First-principles data

## C16H20Gd2O20S2 (P-1)
r²SCAN+rVV10 results
average volume per atom: 9.8 Å^3/atom

## La2 P2 Pd5 (P4/mmm, No. 123)
r²SCAN results
real dielectric function ε1(633 nm): 9.5
imaginary part of the dielectric function at 633 nm: 22